When the (0001) surface of Au3Cu3Ga in P63/m (4.5 Å film) is calculated with r2SCAN, the specific surface energy is 0.91 J m-2.

We ran MS-PBEl on Si_Ga (12-fold site) in orthorhombic ScPt2Ga7 in #69 (1 out of 21) (remark: doubtful: it includes the strain energy of another functional's geometry) and found that its substitution energy is 0.76 eV.

When Ru_Co (next to 1 Cu, 1 In and 6 Sb) in trigonal In3Cu2Co2Sb3 in #156 (1 out of 6) is calculated with r2SCAN, the unit-cell parameter a is 4.170 angstrom, the c-axis length is 12.95 angstrom, the ⟨d_NN⟩ (dopant site, 8-fold coordination) is 2.711 angstrom and the change in cell volume per atom is 0.992 %.

We ran r2SCAN on tetragonal PrPd2Si2 in #139 (remark: not the ground state) and found that its density of states N(E) averaged over approximately E_F ± 0.4 eV is 1.165 states/eV per atom, its spin polarisation near the Fermi level is 50.13 % and its largest on-site spin moment is 2.010 Bohr magnetons.